LaAu2InO4 (P-3) by r2SCAN -> density ρ 9.20 g/cm³, formation energy ΔEcp relative to the most competing phases 98 meV/atom, atomization energy per atom 4.81 eV per atom
NbNi2P2 (P-3m1) by r2SCAN+rVV10 -> net magnetic moment μ 0.00 Bohr magnetons per atom
V5Mn4C2 (I4/mmm) by r2SCAN -> bulk modulus K 137 GPa
LaNi2Au3Sb4 (R-3m) by r2SCAN+rVV10 -> density ρ 9.68 g/cm³, formation energy ΔEcp relative to the most competing phases 262 meV/atom, atomization energy per atom 3.88 eV per atom, DOS at the Fermi level 0.53 per eV per atom
KOsBeH7 (P1) by r2SCAN -> net magnetic moment μ 0.00 Bohr magnetons per atom
Li2O (Pnma) by r2SCAN -> E_f -1.89 eV per atom; vs experimental value: Li2O (anti-fluorite, Fm-3m): formation enthalpy = -142.6 kcal/mol (298 K)
Hf22In13Ga7 (I4mm) by r2SCAN -> mean atomic volume 20.7 Å^3/atom
MoMn2As2 (C2/m) by r2SCAN+rVV10 -> mean atomic volume 15.8 Å^3/atom
YZnGaO4 (P21/c) by r2SCAN -> mean atomic volume 12.2 Å^3/atom
SiB2O5 (I41/a) by HSE06 -> calculated band gap Eg 7.83 eV
Li3Cd8VS12 (P-4) by HSE06 -> calculated smallest valence-to-conduction band separation at the same k-point 1.39 eV
CuF (Fm-3m) by r2SCAN -> density ρ 6.04 g/cm³, atomization energy per atom 3.34 eV per atom, DOS at the Fermi level 0.616 per eV per atom
MgB4O7 (Ama2) by r2SCAN+rVV10 -> density ρ 3.28 g/cm³, formation energy ΔEcp relative to the most competing phases 13 meV/atom, atomization energy per atom 6.63 eV per atom
Li2NiMo3N6 (P63/mcm) by r2SCAN -> modulus of rigidity (G) 118 GPa, Young's modulus 295 GPa
HfTiMn3Al (R3m) by r2SCAN -> density ρ 7.47 g/cm³, formation energy ΔEcp relative to the most competing phases 49 meV/atom, atomization energy per atom 4.29 eV per atom, DOS at the Fermi level 0.88 per eV per atom
BaMn2N2 (P21/m) by r2SCAN -> calculated band gap Eg 0.53 eV
orthorhombic ZnSiN2 (Pna21) by r2SCAN -> E_f -0.97 eV per atom
CuSiO3 (P-62m) by r2SCAN+U+rVV10 (remark: the magnetic order is undecided) -> net magnetic moment μ 0.07 Bohr magnetons per atom
Zn2TeSe (I-42d) by r2SCAN+rVV10 -> mean atomic volume 25.1 Å^3/atom
Nb2V5MnSiB4(001) surface (Imm2) by r2SCAN -> surface energy per unit area 1.44 J m⁻²
YCoCH (P42/mmc) by r2SCAN -> net magnetic moment μ 0.00 Bohr magnetons per atom
Rb3SbTe3Se (R3m) by r2SCAN+rVV10 -> bulk modulus K 13 GPa
LiScCoSb (F-43m) by r2SCAN -> E_f -0.55 eV per atom
W7Mo (Im-3m) by r2SCAN -> modulus of rigidity (G) 156 GPa, Young's modulus 401 GPa